compound	symmetry	system	theory	result
YSi₂NbO₈	I4̄	+0.75% biaxial strain in the (100) plane	SevenNet-0+D3(BJ) (machine-learned potential)	cell volume per atom 10.2 A^3/atom
K₄AsI	I4/mmm	-	PET-OMAD-S (machine-learned potential)	modulus of rigidity (Hill average) 7.53 GPa; polycrystalline Young's modulus (Hill) 18.79 GPa; elastic stiffness coefficient c11 19.62 GPa; elastic stiffness coefficient c12 9.47 GPa; elastic stiffness coefficient c13 5.35 GPa; elastic stiffness coefficient c33 32.92 GPa